DFT results

Cl-adsorbed ZrN(100) (θ = 1.2 Cl/nm², initially adsorbate-free surface), reaction 1/2 Cl2(g) → Cl(surface), 0.84 nm² cell by r²SCAN+rVV10 (remark: not checked against measurements) => ΔE_r averaged over coverage from 0 to this value -3.54 eV